DFT results

Compound & System & Theory & Remark & Energy change on adsorption of the intact molecule (negative if bound) [eV] \\
\hline
amorphous HfO2 with 6.7×10¹⁴ OH/cm² & tetrakis(dimethylamido)hafnium adsorbed on a full inhibitor layer of butyltrihydroxysilane (bound by Si(nBu)(OH)3 + OH* → SiC4H11O3* + H2O; 4.2 per nm²), less one molecule per cell,, 1.19 nm² supercell & optB88-vdW//r2SCAN+rVV10 & not checked against measurements; one patch of a glass that a learned potential made; the reference layer relaxed to a lower form & -1.23 \\